{"compound": "HfSn3TeS7", "space_group": "Pm", "method": "rev-vdW-DF2", "enthalpy of formation [eV/atom]": -0.72}
{"compound": "tetragonal K₅AgO₂Se", "space_group": "No. 123", "method": "HSE06", "enthalpy of formation [eV/atom]": -1.03}
{"compound": "tetragonal ordered Ir₂Mg₀.₅Zn₀.₅Ti", "space_group": "No. 139", "method": "HSE06", "remark": "doubtful: it includes the strain energy of another functional's geometry", "enthalpy of formation [eV/atom]": -0.88}
{"compound": "BaCaSn2O6", "space_group": "P4/mmm", "method": "PBEsol", "enthalpy of formation [eV/atom]": -2.24}
{"compound": "monoclinic Sc₆GeC", "space_group": "No. 10", "method": "r2SCAN", "enthalpy of formation [eV/atom]": -0.28}
{"compound": "SrCaAu2F8", "space_group": "I422", "method": "SevenNet-0 (machine-learned potential)", "enthalpy of formation [eV/atom]": -2.38}
{"compound": "CoPtAl2", "space_group": "R3", "method": "SevenNet-l3i5 (machine-learned potential)", "enthalpy of formation [eV/atom]": -0.79}
{"compound": "rhombohedral Pb₃Sn₂SSe₄", "space_group": "No. 160", "method": "HSE06", "remark": "doubtful: it includes the strain energy of another functional's geometry", "enthalpy of formation [eV/atom]": -0.51}
{"compound": "Hf3VMoC5", "space_group": "Cm", "method": "r2SCAN+SOC", "remark": "doubtful: it includes the strain energy of another functional's geometry", "enthalpy of formation [eV/atom]": -0.72}
{"compound": "rhombohedral HfPd₄Sn₃", "space_group": "No. 166", "method": "LDA", "remark": "doubtful: it includes the strain energy of another functional's geometry", "enthalpy of formation [eV/atom]": -0.51}
{"compound": "monoclinic Au₃In₄", "space_group": "No. 12", "method": "TM", "enthalpy of formation [eV/atom]": -0.16}
{"compound": "tetragonal CsRbOsO₄", "space_group": "No. 82", "method": "BLYP", "enthalpy of formation [eV/atom]": -1.67}
{"compound": "CdZn5Ga4", "space_group": "R-3m", "method": "SevenNet-l3i5 (machine-learned potential)", "enthalpy of formation [eV/atom]": 0.07}
{"compound": "orthorhombic PbMgSe₂", "space_group": "No. 26", "method": "MACE-MPA-0 (machine-learned potential)", "enthalpy of formation [eV/atom]": -0.84}
{"compound": "monoclinic La₃Au₂Sn₄", "space_group": "No. 12", "method": "HSE06", "enthalpy of formation [eV/atom]": -0.86}
{"compound": "orthorhombic AgCu₄PdSn₂", "space_group": "No. 25", "method": "r2SCAN", "enthalpy of formation [eV/atom]": -0.05}
{"compound": "trigonal Mg₂NbO₃", "space_group": "No. 164", "method": "rSCAN", "enthalpy of formation [eV/atom]": -2.67}
{"compound": "tetragonal Fe₅GaSn₂", "space_group": "No. 123", "method": "PBEsol", "enthalpy of formation [eV/atom]": 0.10}
{"compound": "Zr3Ti3C2N4", "space_group": "Pmm2", "method": "PET-OMAD-S (machine-learned potential)", "enthalpy of formation [eV/atom]": -1.61}
{"compound": "monoclinic Sn₄H₈N₂S₂", "space_group": "No. 15", "method": "rev-vdW-DF2", "enthalpy of formation [eV/atom]": 0.23}
{"compound": "tetragonal ordered Hf₀.₅Zr₀.₅CoCuZn", "space_group": "No. 115", "method": "PBEsol", "enthalpy of formation [eV/atom]": -0.19}
{"compound": "monoclinic C₂MgN₂Se₂", "space_group": "No. 14", "method": "rVV10", "enthalpy of formation [eV/atom]": -0.10}
{"compound": "orthorhombic SrMg₂Cu", "space_group": "No. 63", "method": "PBEsol", "enthalpy of formation [eV/atom]": -0.09}
{"compound": "Nb2Co2GeTi", "space_group": "Pmc21", "method": "r2SCAN", "enthalpy of formation [eV/atom]": -0.16}
{"compound": "tetragonal YFe₂CoC", "space_group": "No. 123", "method": "r2SCAN", "enthalpy of formation [eV/atom]": 0.10}
{"compound": "Pd8HgGe2", "space_group": "C2/m", "method": "MACE-MPA-0 (machine-learned potential)", "enthalpy of formation [eV/atom]": -0.35}
{"compound": "monoclinic La₂AlLuO₆", "space_group": "No. 6", "method": "r2SCAN", "remark": "doubtful: it includes the strain energy of another functional's geometry", "enthalpy of formation [eV/atom]": -3.59}
{"compound": "rhombohedral Pb₂Sn₂MgS₅", "space_group": "No. 160", "method": "PBEsol", "enthalpy of formation [eV/atom]": -0.66}
{"compound": "orthorhombic Sc₆CrIr₅", "space_group": "No. 71", "method": "PBEsol", "enthalpy of formation [eV/atom]": -0.81}
{"compound": "tetragonal ZrMnPd₆", "space_group": "No. 123", "method": "PBEsol", "enthalpy of formation [eV/atom]": -0.53}
{"compound": "CsNaInBi", "space_group": "R3m", "method": "RPA@r2SCAN", "remark": "doubtful: it includes the strain energy of another functional's geometry", "enthalpy of formation [eV/atom]": -0.32}
{"compound": "rhombohedral C₄SO₇", "space_group": "No. 146", "method": "PBEsol", "enthalpy of formation [eV/atom]": -0.47}